DFT results

With PBEsol (partly with r2SCAN force constants) + T-matrix and Boltzmann transport, we obtain for O on C's site in 4H-SiC (space group P63mc) (4H polytype, hexagonal (h) C site, charge +2, no free-carrier scattering, 1e20 defects/cm³, averaged over directions) (remark: the same calculation in r2SCAN missed its lab check on dopants that give free carriers; the defect's scattering is probably a little low) a lattice thermal conductivity at 300 K with defect scattering from force-constant changes only of 240 W/(m K).